a short-circuited Mo(110)/Hf0.5Zr0.5O2(001)/Mo(110) capacitor with a polar Pca2_1 film (8 cation planes thick, ordered alloy, bcc Mo strained to fit the film, abrupt single-domain model, polarization counted from cubic fluorite, with Mg in place of all the outermost cations and 1 O removed for each outermost cation at its top interface, polarized away from the top interface, at the interface that the polarization points toward) was studied in r2SCAN+rVV10 (remark: not checked against measurements; the film became distorted at an interface; the film reconstructed here), where its Zr(film)–Mo(electrode) contacts per unit interface area equals 13.9 per nm², its shortest Zr(film)–Mo(electrode) distance equals 2.82 Å and its ⟨d⟩ of Zr(film)–Mo(electrode) contacts equals 3.21 Å.